## Ta3B4 (Immm, orthorhombic), temp. 600 K
DFT-r2SCAN results
median mean free path of heat-carrying phonons: 50 nm
median phonon group velocity (heat-carrying modes): 3.1 km/s
median phonon lifetime (heat-carrying modes): 17 ps

## Sr3Fe2O5 (Immm, orthorhombic), temp. 600 K
r2SCAN+U results
median mean free path of heat-carrying phonons: 9.2 nm
median phonon group velocity (heat-carrying modes): 3.2 km/s
median phonon lifetime (heat-carrying modes): 2.4 ps

## Sr3CaMnO6 (R-3c, rhombohedral), temp. 300 K
r2SCAN+U results
median mean free path of heat-carrying phonons: 33 nm
median phonon group velocity (heat-carrying modes): 3.4 km/s
median phonon lifetime (heat-carrying modes): 7.6 ps

## cesium dichloroiodate (R-3m, rhombohedral), temp. 300 K
r2SCAN+rVV10 results
median mean free path of heat-carrying phonons: 5.8 nm
median phonon group velocity (heat-carrying modes): 1.4 km/s
median phonon lifetime (heat-carrying modes): 3.2 ps